- WMo7N8 (space group P3m1), +0.5% biaxial strain in the (0001) plane: r²SCAN density of states within about 0.4 eV of the Fermi level 0.355 states/eV per atom, energy relative to the unstrained cell 0.943 meV/atom, mean in-plane stress, positive in tension 3.042 GPa
- Zr<sub>2</sub>CN (space group P4/mmm), P4/mmm chemical order, 22% hetero-pairs: PBE density of states within about 0.4 eV of the Fermi level 0.259 states/eV per atom, energy relative to the P4mm order 16.30 meV/atom
- Zr<sub>4</sub>Ti<sub>2</sub>NbN<sub>7</sub> (space group R-3m), +1% (0001) biaxial strain, out-of-plane dimension fixed: PBE density of states within about 0.4 eV of the Fermi level 0.410 states/eV per atom, energy relative to the unstrained cell 3.868 meV/atom, mean in-plane stress, positive in tension 5.600 GPa
- Mg14CuCoO16 (space group P4/mmm), -3% biaxial strain in the (001) plane: PBE (remark: doubtful) density of states within about 0.4 eV of the Fermi level 0.130 states/eV per atom, spin polarisation near the Fermi level -5.80 %
- Nb2TiWO8 (space group Cm), +0.75% uniaxial strain along [001]: PBEsol density of states within about 0.4 eV of the Fermi level 0.324 states/eV per atom, energy relative to the unstrained cell 0.202 meV/atom, uniaxial stress, positive in tension 0.927 GPa
- NaTl (space group Cmmm): PBE density of states within about 0.4 eV of the Fermi level 0.504 states/eV per atom, energy relative to the Fd-3m order 20.88 meV/atom
- Ga<sub>3</sub>As<sub>2</sub>Sb (space group P2/m), keeping the In<sub>3</sub>As<sub>2</sub>Sb lattice: r²SCAN density of states within about 0.4 eV of the Fermi level 0.448 states/eV per atom
- Zr<sub>2</sub>S<sub>3</sub>Te (space group Pmn2<sub>1</sub>), keeping the Mo<sub>2</sub>S<sub>3</sub>Te lattice: LDA (remark: doubtful) density of states within about 0.4 eV of the Fermi level 0.601 states/eV per atom
- TiW<sub>2</sub>MoS<sub>8</sub> (space group P3m1), under uniaxial strain of +1.5% in the [11-20] direction: optB88-vdW density of states within about 0.4 eV of the Fermi level 0.139 states/eV per atom, energy relative to the unstrained cell 2.428 meV/atom, uniaxial stress, positive in tension 2.767 GPa
- W<sub>2</sub>GeSi<sub>3</sub> (space group C2/m), under uniaxial strain of +1% in the [100] direction: PBEsol density of states within about 0.4 eV of the Fermi level 0.170 states/eV per atom, energy relative to the unstrained cell 1.998 meV/atom, uniaxial stress, positive in tension 4.567 GPa
- Co<sub>6</sub>TiSiGe<sub>5</sub> (space group P6mm), under uniaxial strain of -1.5% in the [0001] direction: PBEsol density of states within about 0.4 eV of the Fermi level 0.746 states/eV per atom, largest spin moment on one atom 0.000 μB, energy relative to the unstrained cell 3.103 meV/atom, uniaxial stress, positive in tension -5.514 GPa
- La<sub>3</sub>In<sub>4</sub>Cl (space group I4/mcm): PBEsol density of states within about 0.4 eV of the Fermi level 0.447 states/eV per atom